DFT results

[r²SCAN+rVV10] wurtzite Al₀.₇₅Sc₀.₂₅N(0001) thin-film capacitor with its top and bottom Mo(110) electrodes shorted together, 8 cation planes thick, ordered alloy with zigzag chains of the rarer cation, bcc Mo strained to fit the film, abrupt single-domain model, at the interface that the polarization points toward (remark: not checked against measurements; the electrode is strained by up to 6.3%): areal number density of film Sc to electrode Mo contacts = 12.5 per nm², d_min(Sc_film–Mo_electrode) = 2.85 angstrom, mean interfacial bond length between film Sc and electrode Mo = 3.33 angstrom
[r²SCAN+rVV10] wurtzite Al₀.₆₇Sc₀.₃₃N(0001) thin-film capacitor with its top and bottom Mo(110) electrodes shorted together, 8 cation planes thick, ordered alloy with zigzag chains of the rarer cation, bcc Mo strained to fit the film, abrupt single-domain model, with 1 N added for each outermost cation at its top interface, polarized away from the top interface, at the interface that the polarization points toward (remark: not checked against measurements; an electrode reconstructed): areal number density of film Sc to electrode Mo contacts = 15.7 per nm², d_min(Sc_film–Mo_electrode) = 2.80 angstrom, mean interfacial bond length between film Sc and electrode Mo = 3.44 angstrom
[r²SCAN+rVV10] thin-film Al₀.₆₇Sc₀.₃₃N(0001) capacitor (wurtzite phase, MoO₂-terminated SrMoO₃(001) electrodes, short-circuited), 8 cation planes thick, ordered alloy with zigzag chains of the rarer cation, cubic perovskite SrMoO3 strained to fit the film, single domain, polarity named as it started, at the interface that the polarization points toward (remark: not checked against measurements; the film didn't stay uniform, so its phase and any polarization are only the starting ones; an electrode reconstructed; an interface reacted): areal number density of film Sc to electrode Mo contacts = 8.4 per nm², d_min(Sc_film–Mo_electrode) = 2.57 angstrom, mean interfacial bond length between film Sc and electrode Mo = 3.06 angstrom, areal number density of film Sc to electrode Sr contacts = 1.2 per nm², d_min(Sc_film–Sr_electrode) = 3.93 angstrom, mean interfacial bond length between film Sc and electrode Sr = 3.93 angstrom